Simulation summary

Task: estimate the r2SCAN result for Ga on Hf's site next to interstitial H in HfZrO4 [Pc] (polar orthorhombic phase, Hf and Zr in alternate (001) planes, charge 0).
Answer: Bader partial charge q on one zirconium atom lying 3.3 Å from the defect center 2.68 e, Bader partial charge q on one hafnium atom lying 3.4 Å from the defect center 2.67 e, Bader partial charge q on one zirconium atom lying 3.4 Å from the defect center 2.65 e, Bader partial charge q on one oxygen atom lying 3.6 Å from the defect center -1.33 e, Bader partial charge q on one oxygen atom lying 3.8 Å from the defect center -1.35 e and Bader partial charge q on one zirconium atom lying 4.2 Å from the defect center 2.68 e

Task: estimate the transition-state theory on optB88-vdW//r2SCAN+rVV10 result for the reaction Mo(CO)6 → Mo(CO)5* + CO* at a full inhibitor layer of 1-hexyne (bound by BuCCH → C6H9* + ½ H2; 5.4 per nm²) on W(110) (clean surface) (1.48 nm² cell, gas at 10 Pa) (remark: not checked against measurements; from a constrained structure, not a true saddle; with estimated vibrations).
Answer: Arrhenius activation energy referenced to the adsorbed state at 250 °C 4.90 eV, log10(k/s⁻¹) from the adsorbed state at 250 °C -37.3 and lg of the reactive collision probability at the surface at 250 °C -49.1